DFT results

Crystal	Case	Theory	Remark	Energy change of the overall reaction per etched atom [eV]
fluorinated m-HfO₂(1̄11) with 18.3 F/nm²	reaction Hf* + 4 F* + NH3(g) → Hf vacancy + HfF3(NH2)(g) + HF(g) at a top Hf atom (originally bonded to already come out onto the surface, 6.3 Å from its site, and has 6 F), in a rebuilt form of the surface, 1.31 nm² cell	r2SCAN+rVV10	this method missed its lab check on which materials etch; the surface has many rebuilt forms, and lower ones may exist; the surface is metastable, as it has a lower form	4.04
HfF₄(100) with a single HfF₄ unit added	reaction Hf* + 4 F* + PMe3(g) → HfF4(PMe3)(g) at the added Hf atom (originally bonded to 6 F), 1.52 nm² cell	ωB97M-V//r2SCAN+rVV10	not checked against measurements	1.23